DFT results

crystal; space group; method; result
Ti4GaC2Bi; P-6m2; r2SCAN; "wavelength (dip in reflectance) 470 nm; reflectance (dip in reflectance) 41 %"
monoclinic Zr2CrSi2; C2/m; r2SCAN + spin-orbit coupling; "magnetic anisotropy constant 0.19 MJ/m³; magnetic anisotropy energy 0.10 meV per magnetic atom"
orthorhombic ZnInSnSe4; Imma; r2SCAN+rVV10; "states at the Fermi level per eV per atom of its element (Zn 3d) 0.006; states at the Fermi level per eV per atom of its element (In 5s) 0.065; states at the Fermi level per eV per atom of its element (In 5p) 0.011; states at the Fermi level per eV per atom of its element (Sn 5s) 0.56; states at the Fermi level per eV per atom of its element (Sn 5p) 0.024; states at the Fermi level per eV per atom of its element (Se 4p) 0.28"
monoclinic Pt2RhTe6; C2/m; r2SCAN+rVV10; volume 26.8 Å³ per atom
rhombohedral Sc3IrZn8; R3m; r2SCAN; "electrons per atom (filled shells, Sc 3d) 2.2; band centre from the Fermi level (filled shells, Sc 3d) -1.80 eV; electrons per atom (filled shells, Ir 5d) 8.3; band centre from the Fermi level (filled shells, Ir 5d) -2.52 eV; electrons per atom (filled shells, Zn 3d) 10; band centre from the Fermi level (filled shells, Zn 3d) -7.70 eV"
monoclinic CuMgScSe3; P21/m; r2SCAN; "quadrupole coupling size (Mg) 3.04 MHz; highest NQR line (Mg) 0.832 MHz; field gradient Vzz (Sc) 0.67 ×10²¹ V/m²; field gradient's asymmetry (Sc) 0.10; quadrupole coupling size (Sc) 3.59 MHz; highest NQR line (Sc) 0.768 MHz"
orthorhombic InOF; Pbcm; r2SCAN shifted to the HSE06 gap; "refractive index at long wavelengths 1.81; electronic permittivity 3.27; refractive index at 589 nm 1.85; birefringence at long wavelengths 0.062; birefringence at 589 nm 0.074; Abbe number 26"
monoclinic Y4Co2Ga5; P2/m; r2SCAN; bulk modulus 74 GPa